[r2SCAN+U] LiNiPO4 [Imma]: formation energy per atom = -2.21 eV per atom
[DFT-r2SCAN] MnPdAs [P4/nmm]: formation energy per atom = -0.42 eV per atom
[DFT-r2SCAN] ThPt2 [P4/nmm], ISPIN = 1: formation energy per atom = -1.26 eV per atom
[r2SCAN+rVV10] Cs3HgCl5 [I4/mcm]: formation energy per atom = -1.87 eV per atom
[DFT-r2SCAN] AgCoF5 [C2/c]: formation energy per atom = -1.80 eV per atom
[DFT-HSE06] LiAgCrF6 [P312]: formation energy per atom = -2.44 eV per atom
[DFT-r2SCAN] PbFe3Te3 [P21/m]: formation energy per atom = -0.13 eV per atom
[r2SCAN+rVV10] Mg2RhH5 [P4/nmm]: formation energy per atom = -0.39 eV per atom
[DFT-PBE] EuMg2 [P6/mmm]: formation energy per atom = -0.08 eV per atom
[DFT-r2SCAN] CaGd4O4(BO3)2 [P-1]: formation energy per atom = -3.39 eV per atom
[DFT-r2SCAN] CaP2N4 [P21]: formation energy per atom = -1.04 eV per atom
[DFT-PBE] Sc2FeIr3 [P-3m1]: formation energy per atom = -0.61 eV per atom